Computed values

r2SCAN run on gadolinium titanate pyrochlore finished: electrons per atom (filled shells, O 2p) = 4.9, band centre from the valence band top (filled shells, O 2p) = -2.28 eV
r2SCAN shifted to the HSE06 gap run on Q-phase sodium niobium oxide finished: refractive index at long wavelengths = 2.14, electronic permittivity = 4.59, refractive index at 589 nm = 2.22, birefringence at long wavelengths = 0.069, birefringence at 589 nm = 0.084, Abbe number = 21
r2SCAN+U run on Mo1 O6 Sb1 Sr1 (space group P-31c) finished: mean Bader charge (Sr) = 1.72 e, mean Bader charge (Mo) = 2.67 e, mean Bader charge (Sb) = 3.04 e, mean Bader charge (O) = -1.24 e
r2SCAN+U run on Cu2 La4 Mo1 O12 Zn1 (space group C2/m) finished: volume = 15.0 Å³/atom
r2SCAN+rVV10 run on Te4 V2 Zn1 (space group I41/amd) finished: net moment = 0.58 μB/atom
r2SCAN+rVV10 shifted to the HSE06 gap run on C13H23ClO (space group P21) finished: onset of direct absorption at 1 per μm = 6.83 eV, computed onset above band gap = 0.58 eV, onset of direct absorption at 10 per μm = 8.34 eV, direct absorption at 589 nm = 0.00 per μm, efficiency of an ideal solar cell 0.5 μm thick by direct absorption = 0.0 %
r2SCAN run on Ir1 Ru6 V5 (space group Immm) finished: states at the Fermi level per eV per atom of its element (V 3d) = 0.85, states at the Fermi level per eV per atom of its element (Ru 4d) = 0.50, states at the Fermi level per eV per atom of its element (Ir 5d) = 0.80
HSE06 run on B4 Fe3 Li4 Mn1 O12 (space group P1) finished: computed band gap = 3.61 eV
r2SCAN run on Al2 Ge1 La6 (space group P-62m) finished: mean Bader basin volume (La) = 29.6 Å³, mean Bader basin volume (Al) = 37.0 Å³, mean Bader basin volume (Ge) = 34.4 Å³
r2SCAN+rVV10 run on In1 K1 Rb2 Sb2 (space group Ibam) finished: electrons per atom (filled shells, In 5p) = 1.9, electrons per atom (filled shells, Sb 5s) = 1.7, band centre from the valence band top (filled shells, Sb 5s) = -8.05 eV, electrons per atom (filled shells, Sb 5p) = 4.2, band centre from the valence band top (filled shells, Sb 5p) = -1.00 eV
r2SCAN run on Ga1 Sc2 Zn2 (space group P4/mbm) finished: states at the Fermi level = 0.61 per eV per atom
r2SCAN+rVV10 run on Br6 Cs1 Sb1 Tl2 (space group R3) finished: nearest neighbours (Sb–Br) = 2.82 Å, nearest neighbours (Tl–Br) = 3.24 Å, nearest neighbours (Cs–Br) = 3.47 Å